Simulation summary

formula; symmetry; functional; volume [Å³/atom]
B4 Mg1 Mo1; Immm; r2SCAN; 8.8